monoclinic Sn5Ge3 (space group Cm, #8), Cm-type order, 62% pairs of dissimilar atoms
functional: DFT (PBEsol)
density of states within about 0.2 eV of the Fermi level: 0.075 states/eV per atom
energy relative to the Cm order with 75% unlike pairs: -0.486 meV/atom

tetragonal PdZrP2 (space group P4/nmm, #129), at the lattice parameters of NiZrP2
functional: DFT (r2SCAN)
density of states within about 0.2 eV of the Fermi level: 0.457 states/eV per atom

rhombohedral Ni4FeRu3 (space group R-3m, #166), P = 5 GPa
functional: LAK
density of states within about 0.2 eV of the Fermi level: 0.849 states/eV per atom
spin polarisation near the Fermi level: -2.34 %
largest spin moment on one atom: 3.138 μB

Pb2TiCrO6 (space group P4/mmm)
functional: DFT (r2SCAN)
density of states within about 0.2 eV of the Fermi level: 0.287 states/eV per atom
spin polarisation near the Fermi level: 99.91 %
largest spin moment on one atom: 2.009 μB

cubic ScCo3C (space group Pm-3m, #221)
functional: LAK
remark: doubtful
density of states within about 0.2 eV of the Fermi level: 0.406 states/eV per atom

NbW2Mo3 (space group C2/m)
functional: DFT (PBE)
density of states within about 0.2 eV of the Fermi level: 0.478 states/eV per atom

cubic CoZrF6 (space group Fm-3m)
functional: r²SCAN+rVV10
remark: doubtful: the run may have ended in a false, metastable or unconverged electronic or spin state
density of states within about 0.2 eV of the Fermi level: 0.955 states/eV per atom

Yb (space group Im-3m)
functional: r²SCAN+D3(BJ)
density of states within about 0.2 eV of the Fermi level: 0.752 states/eV per atom
mean Fermi velocity: 3.860 10⁵ m/s

beta-LiAl
functional: rSCAN
density of states within about 0.2 eV of the Fermi level: 0.139 states/eV per atom

monoclinic HfTiNb2N4 (space group P2/m, #10), under biaxial strain of +1.5% in the (001) plane
functional: r²SCAN+rVV10
density of states within about 0.2 eV of the Fermi level: 0.397 states/eV per atom

hexagonal Na2CuNbO4 (space group P-6m2, #187), P = 3 GPa
functional: DFT (PBE)
density of states within about 0.2 eV of the Fermi level: 0.210 states/eV per atom

rhombohedral HfMoCN (space group R3m, #160)
functional: DFT (r2SCAN)
density of states within about 0.2 eV of the Fermi level: 0.372 states/eV per atom
mean Fermi velocity: 5.352 10⁵ m/s